First-principles data

r2SCAN+rVV10 predicts that the band of the antisymmetric C-H stretch of CH3 bonded to N (the higher in wavenumber of 2 such; 9 modes per cell) at the reacting site after the step Ti(NMe2)4 → Ti(NMe2)3* + NMe2* on Ru(0001), with a quarter layer of O in hcp hollows (2×2) (simulation cell of 1.0 nm²) (remark: not checked against measurements; the product may have lower forms) has an infrared intensity (per cell, field normal to the surface) of 18 km/mol.

RPBE//rev-vdW-DF2 predicts that *CHCCHCCH → *CHCCHCC + *H over Ir(100) has an activation barrier from the adsorbed reactant of 1.03 eV.

RPBE predicts that O solute at the Σ13 (510)/[001] symmetrical tilt grain boundary of bcc W (Γ = 1/0.77 atoms/nm²) (remark: the same calculation in r2SCAN missed its lab check) has a segregation energy from an interstitial site in bulk W (negative if bound) (most stable site) of -3.15 eV.

transition-state theory on rev-vdW-DF2//r2SCAN+rVV10 gives the reaction SiH2Br2(g) → SiH2Br* + Br* (dissociative adsorption) at two bonded surface atoms (bare Ge and bare Ge) on otherwise H-covered Ge(110) (1.36 nm² cell) (remark: r2SCAN+rVV10 missed its lab check on barriers) a log10 of the rate of crossing the barrier in s⁻¹ (from the gas at 1 Torr, per free site, 300 °C) of -0.1, a log10 of the rate of crossing the barrier in s⁻¹ (from the gas at 1 Torr, per free site, 400 °C) of 0.0, a log10 of the rate of crossing the barrier in s⁻¹ (from the gas at 1 Torr, per free site, 500 °C) of 0.1, a log10 of the rate constant of crossing the barrier in s⁻¹ (from the adsorbed state, 300 °C) of 8.7, a log10 of the rate constant of crossing the barrier in s⁻¹ (from the adsorbed state, 400 °C) of 9.1 and a log10 of the rate constant of crossing the barrier in s⁻¹ (from the adsorbed state, 500 °C) of 9.5.

HSE06 (relaxed in HSE06) gives Cl on O's site in amorphous In-Ga-Zn oxide (In:Ga:Zn = 1:1:4) (at an O site originally bonded to Ga at 1.85 Å, Ga at 1.85 Å, Zn at 1.92 Å) (remark: a learned potential made the glass; not checked against measurements; one site in one model) a Fermi level, counted upwards from the conduction band minimum, at which the ion takes two electrons and parts into a neutral O vacancy and a distant ion (charge +1) of 0.11 eV.

PBEsol on HSE06 geometries predicts that Hf on the Al site paired with Ti on the Al site in AlN (charge -1, spin 3/2, about C1 symmetry, nucleus: Al with 4 N at 1.82 to 1.91 Å, 3.12 Å from the atom with the most spin) (remark: the ground state is unsure) has a quadrupole coupling eQVzz/h of ²⁷Al of -3.38 MHz and a net spin on the atom (in its Voronoi cell) of 0.021 electrons.

r2SCAN gives N on O's site next to Ti on Ga's site in β-Ga2O3 (C2/m) (charge 0, on the O site with 3 Ga at 1.84 to 1.94 Å and the Ga site with 6 O at 1.94 to 2.07 Å) (remark: such values missed their lab check) an initial-state O 1s binding-energy shift from the perfect crystal (mean over 2 atoms 2.3 Å from the defect's centre) of 0.27 eV, an initial-state O 1s binding-energy shift from the perfect crystal (mean over 2 atoms 2.4 Å from the defect's centre) of 0.03 eV, an initial-state O 1s binding-energy shift from the perfect crystal (one atom 3.0 Å from the defect's centre, the lower in value of 2 sorts there) of 0.00 eV, an initial-state O 1s binding-energy shift from the perfect crystal (one atom 3.0 Å from the defect's centre, the higher in value of 2 sorts there) of 0.09 eV, an initial-state O 1s binding-energy shift from the perfect crystal (one atom 3.1 Å from the defect's centre) of -0.24 eV and an initial-state O 1s binding-energy shift from the perfect crystal (one atom 3.2 Å from the defect's centre) of -0.03 eV.

LAK on r2SCAN geometries predicts that an O atom (bonded to 3 Ga; 2.97 Å from the defect) at an O vacancy (charge +2; the missing O was bonded to 2 Ga and 1 Zn; nearest metals Ga at 1.8 Å, Zn at 2.3 Å, Ga at 2.4 Å, Ga at 3.1 Å and Ga at 3.1 Å) in amorphous Ga-Zn mixed oxide with a molar Ga-to-Zn ratio of 2:1 (remark: such values missed their lab check; a learned potential made the glass) has a quadrupole coupling C_Q of ¹⁷O of 5.29 MHz.